First-principles data

C11b MoSi2 (103)[010] symmetric tilt grain boundary containing interstitial H, solute coverage of one atom per 0.99 nm² by RPBE (remark: not checked against measurements) -> segregation energy for the energetically preferred site, interstitial solute in bulk MoSi2 as reference (negative = stable segregation) 0.03 eV